Simulation summary

the gas-phase dissociation MnO(OH)2 → Mn(OH)2 + O by ωB97M-V//ωB97X-D3(BJ) (remark: not checked against measurements; the double hybrid and the other functionals disagree) -> ΔE_diss(0 K) 2.87 eV
dissociation of adsorbed CH₂C(O)CHC(CH₂)O to adsorbed CH₂CCHC(CH₂)O and O on Sc/Si-terminated ScSi(010) (unit cell with c < a < b) by harmonic transition-state theory on rev-vdW-DF2 (remark: this method missed its lab check on barriers; the program warned about an electronic state) -> log10 k_b (s⁻¹ per site, unit coverages) at 300 °C -1.3
gaseous Zn(OAc), name: (acetato)zinc by ωB97M-V//ωB97X-D3(BJ) -> Zn 4s character of the added electron's orbital after structural rearrangement of the anion 72 %, O 2p character of the added electron's orbital after structural rearrangement of the anion 17 %, share of the molecular orbital holding the rearranged anion's excess electron that falls outside the free atoms' occupied shells 7 %, excess-electron orbital RMS radius, rearranged anion 2.1 angstrom
the Al vacancy on Al/Ru-terminated CsCl-type RuAl(211), ideal cut by DFT (PBEsol) (remark: the same calculation in r2SCAN missed its lab check on pure metals' adatoms; its lowest form is Ru vacancy plus Ru on Al's site; this ideal face wouldn't be stable in equilibrium; uses lower magnetic states in which it wasn't relaxed) -> migration energy E_m for motion along [01-1] 2.72 eV, Q_∥ (E_f + E_m) for diffusion parallel to [01-1], stoichiometric crystal at 300 °C 2.88 eV, migration barrier along [01-1] relative to the lowest metastable state on the path 1.46 eV
a-SiO₂ (4.1 OH/nm²), reaction O-[C3H9Si]* + Zr(NMe2)4 → O-Zr(NMe2)3* + [C3H9Si]NMe2 (Zr(NMe2)4 = tetrakis(dimethylamido)zirconium) at a full inhibitor layer of (dimethylamino)trimethylsilane (bound by SiMe3(NMe2) + H* → SiC3H9* + C2H7N; 2.8 per nm²), 1.45 nm² cell, gas at 10 Pa by transition-state theory on rev-vdW-DF2//r²SCAN+rVV10 (remark: not checked against measurements; one patch of a glass that a learned potential made; the slab has a lower form; with estimated vibrations) -> decadic logarithm of the rate coefficient in s⁻¹ for reaction out of the adsorbed state at 250 °C -13.4
t-Hf₀.₅Zr₀.₅O₂ (101) slab in vacuum (P42/nmc, 3 cation layers), indexed on a 3.6 × 3.6 × 5.2 Å cell, Hf and Zr in alternate planes, in-plane lattice relaxed, with areas as cut, bare by r²SCAN+rVV10 (remark: not checked against measurements; the film left that phase as it relaxed, and what it became depends on the search) -> average bond distance in metal layer 1 counting inward from the surface (mean of top and bottom) 2.162 angstrom, average bond distance in metal layer 2 counting inward from the surface (mean of top and bottom) 2.161 angstrom
P21/c-HfO₂, clamped to the polar phase's (101) plane at +2% biaxial strain, in its own lowest orientation by DFT (PBEsol) (remark: not checked against measurements) -> ⟨ε^S⟩, static relative permittivity 18.4, static permittivity normal to the film (at fixed strain, with its long axis at about 45° to the film's normal, its twofold axis in the film's plane and the normal within its obtuse angle) 20.5, average ion-clamped dielectric constant ε_∞ 5.11, smallest principal component of the clamped static dielectric tensor 15.6, middle eigenvalue of the static dielectric tensor at fixed strain 18.3, largest principal static dielectric constant at fixed strain 21.2
N-terminated rock-salt TiN(111) barrier layer of 7 atomic planes between fcc Rh(111) leads, listed from the bottom up, matched at 9:7:9 surface cells, strained by up to 1.2%, each crystal's close-packed rows turned from the last one's by 19° then 19°, the two leads twinned by RPBE (remark: the same calculation in r2SCAN missed its lab check; an idealized interface) -> adhesion energy per unit area at the upper Rh/TiN interface 1.24 J/m²
ZrO₂:Ti (Pca2₁, Ti on 3.12% of cation sites), stress-free, one quasi-random Zr31TiO64 cell, uniform polarization reversal with oxygen crossing the cation planes, through Pbcm by HSE06 on r²SCAN+rVV10 geometries (remark: not checked against measurements) -> polarisation switching barrier 156.6 meV per formula unit
BuPO3H2 adsorbed on Mo(110), with half a layer of O in threefold hollows (2×1), coverage 0.55 per nm², intact by r²SCAN+rVV10 (remark: not checked against measurements; at best metastable, as a reacted form is lower in r2SCAN+rVV10) -> ΔE_ads (negative means binding) -2.46 eV
first transition state in the aqueous cleavage of the Ge-O bond of Ge(OH)2F-OSiH3 (a cluster model of SiGe's oxide) by H2O2 (keeping its O-O bond), 3 further explicit waters, etchant at 1 mol/L, associative path; at this point: Ge-O forms and H transfer by B3LYP-D4/C-PCM -> distance between the central Ge and the leaving O 1.794 angstrom, absolute value of the imaginary frequency 471 1/cm, Ge···O distance for the bond being formed 2.052 angstrom, attack angle relative to the bond to the leaving group 85 degrees
gas-phase reaction Zr(NEtMe)4 + H2S → Zr(NEtMe)3(SH) + HNEtMe by PBE0-D3(BJ) (remark: not checked against measurements; the barrier from the reactants' complex may be much higher) -> H_TS − ΣH(separated reactants) at 298 K, one step -9.3 kJ/mol, activation entropy ΔS‡ at 298 K and 1 bar, elementary step, referenced to the isolated reactants -169 J/(mol K)
clean Cu(111) surface, (cyclopentadienyl)tris(dimethylamido)hafnium adsorbed on a full inhibitor layer of acetic acid (bound by AcOH → C2H3O2* + ½ H2; 6.7 per nm²), 1.48 nm² cell, gas at 10 Pa by transition-state theory on r²SCAN+rVV10 (remark: not checked against measurements; with estimated vibrations) -> log10 of the equilibrium fractional coverage by the intact molecule at 250 °C, ignoring reactions -10.7
Ru(0001) clean surface, reaction Et* + H* → C2H6 (ligand's removal by adsorbed hydrogen; following C2H6 → Et* + H*), 1.01 nm² cell by transition-state theory on r²SCAN+rVV10 (remark: not checked against measurements) -> log₁₀ of the first-order rate constant for barrier crossing at 100 °C, in s⁻¹ 0.7, log₁₀ of the first-order rate constant for barrier crossing at 200 °C, in s⁻¹ 3.6, log₁₀ of the first-order rate constant for barrier crossing at 300 °C, in s⁻¹ 5.4, log₁₀ of the first-order rate constant for barrier crossing at 400 °C, in s⁻¹ 6.7
gas-phase reaction GeH₄ + HCOOH → GeH₃OCHO + H₂ by ωB97M-V//ωB97X-D3(BJ) (remark: this method missed its lab check on activation energies) -> activation enthalpy at 298 K relative to the separated reactants on the singlet surface 153.7 kJ/mol
gas-phase dissociative ionization e⁻ + Ti(NMe2)(OH)2 → Ti(NMe2)(OH) + OH⁺ + 2 e⁻ by CCSD(T)//ωB97X-D3(BJ) (remark: not checked against measurements) -> thermochemical threshold E_th(0 K) 18.39 eV
Al-Sc compound Al₃Sc [Pm-3m, No. 221], L12 structure, in tension along [100], other stresses relaxed by DFT (PBEsol) (remark: not checked against measurements; in r2SCAN an instability sets in before the peak) -> ε_eng at peak tensile stress 30 %
the aqueous cleavage of the Si-N bond of SiH-NH at a corner of the cage Si4(NH)6, whose other corners bear H (a cluster model of silicon nitride) by F⁻, 3 further explicit waters, etchant at 1 mol/L, associative path by ωB97M-V/SMD//B3LYP-D4 (remark: this method missed its lab check) -> electronic energy change from the isolated reactants to the product complex -117.2 kJ/mol
Os4Al13 [C2/m], r2SCAN structure, axes b < c < a by r²SCAN+SOC -> product of bulk resistivity and electron mean free path ρ_0λ (constant λ, conductivity averaged over directions) 26.9 ×10⁻¹⁶ Ω m²
free pair of neutral gallium and germanium atoms, lowest electronic state found, classical scattering by the repulsive part of the potential, by centre-of-mass energy by scalar-relativistic r²SCAN (remark: not checked against measurements) -> cross section for momentum transfer at an energy of 100 eV 3.66 Å², cross section for momentum transfer at an energy of 300 eV 2.34 Å², cross section for momentum transfer at an energy of 1000 eV 1.30 Å², cross section for momentum transfer at an energy of 3000 eV 0.662 Å²
(111) surface of silver carrying 3.5 Br per nm² on the terrace, etch step *AgBr + *Br → AgBr2(g) (the Ag is an adatom, and takes Br from the terrace), 1.15 nm² cell by r²SCAN+rVV10 (remark: not checked against measurements; the open-shell product is less sure) -> ΔE_des of the gaseous product 3.67 eV, product desorption energy from the most stable adsorption geometry found 3.93 eV
borophosphosilicate glass with three B and two P to 14 Si (modelled as Si28B6P4O75), reaction B-O + H2O → B-OH + H-O of one molecule with one B-O bond, at one 1.37 Å bond picked for a low transition state, with the attacked B bonded to 3 O, and the leaving O to 1 B and 1 Si at an angle of 123° to the bond by transition-state theory on r²SCAN+rVV10 (remark: not checked against measurements; the glass is a bond-switching model; may be several orders of magnitude too high; no tunnelling or back reaction) -> log10 of the reaction rate constant k in s⁻¹ at 25 °C, starting from the molecular precursor state beside the bond -4.3, log10(r/s⁻¹) for the per-bond rate r at 25 °C and an equilibrium gas pressure of 1 bar -4.3
a-InGaZnO₄ obtained at a quenching rate of 3 K ps⁻¹, O atom (bonded to 1 In, 2 Ga and 1 Zn; 3.93 Å from the defect) at interstitial H (charge -1; as H on metal; nearest metals In at 1.8 Å, Zn at 1.9 Å, Zn at 2.1 Å, Zn at 2.3 Å and In at 3.2 Å) by DFT (r2SCAN) (remark: not checked against measurements; a learned potential made the glass; usually not the lowest form at this charge; includes a lasting rearrangement of the glass; without the cell's charged background, about 0.2 eV higher per unit of positive charge; with the core hole its sign may differ) -> initial-state O 1s core-level shift (CLS) from the mean O binding energy in the defect-free film 0.35 eV, initial-state contribution to the O 1s binding energy shift, referenced to the same atom with no defect present 0.23 eV
wurtzite AlN with Ca on 25% of the cation sites and Ta on 12.5% of the cation sites, stress-free, one quasi-random Al30Ca12Ta6N48 cell, lowest unconstrained path found for polarization reversal in 48 formula units by HSE06 on r²SCAN+rVV10 geometries (remark: not checked against measurements) -> polarisation switching barrier 51.1 meV per formula unit
gas-phase dissociative electron attachment e⁻ + MeCH=NH → CH2CHNH⁻ + H, parent molecule: ethanimine by PBE0-D3(BJ)//ωB97X-D3(BJ) (remark: not checked against measurements) -> thermochemical threshold E_th(0 K) 2.65 eV
ionization of neutral FeCl₃(H₂O)₃ in water yielding the FeCl₃(OH)⁻ anion, H⁺ and 2 H₂O by r²SCAN-D4/SMD//B3LYP-D4 with 12 explicit outer waters (remark: the same calculation in ωB97M-V/SMD missed its lab check; the method's mean absolute error on like measurements is 2.6 log units) -> negative base-10 logarithm of the acid dissociation constant at 25 °C 3.6
the reaction CH* → C* + H* on Pt(111) by harmonic transition-state theory on r²SCAN+rVV10//rev-vdW-DF2 (remark: the same calculation in rev-vdW-DF2 missed its lab check on barriers) -> log10 of the forward rate coefficient in s⁻¹ at 200 °C 2.6, log10 of the forward rate coefficient in s⁻¹ at 300 °C 4.5, log10 of the forward rate coefficient in s⁻¹ at 400 °C 5.8, log10 k_b (s⁻¹ per site, unit coverages) at 300 °C 5.8
gas-phase reaction Fe(CO)4(OH2) → Fe(CO)4 + H2O by a collision-limit estimate on r²SCAN-D4//PBE0-D3(BJ) (remark: not checked against measurements; a ground state's spin is unsure) -> upper limit of log10 k∞ (k∞ in s⁻¹) at 200 °C 12.4
gas-phase dissociation SiBr(NMe2)2⁺ → Si(NMe2)2 + Br⁺ by ωB97M-V//ωB97X-D3(BJ) (remark: not checked against measurements) -> D(0 K) 8.08 eV
interstitial Na atom in low-density a-SiO₂, Fermi level at mid-gap by r²SCAN+rVV10 on r²SCAN geometries (remark: not checked against measurements; the glass is a bond-switching model) -> most stable charge state 1 e
the second transition state in the aqueous cleavage of the Si-N bond of Si(OSiH3)2(OH)-NHSiH3 (a cluster model of silicon oxynitride) by F⁻, 3 further explicit waters, etchant at 1 mol/L, associative path; at this point: H transfer by B3LYP-D4/C-PCM -> distance between the central Si and the leaving N 1.911 angstrom, absolute value of the imaginary frequency 963 1/cm
bare Co(0001) surface, ordered monolayer of the phosphonic acid C4H11O3P (R-PO(OH)2 → RPO3* + H2, R = butyl), 3.17 molecules per nm², 1 per cell by optB88-vdW on rev-vdW-DF2 geometries (remark: not checked against measurements; noisy by about 0.05 eV) -> work function of the bare surface 5.23 eV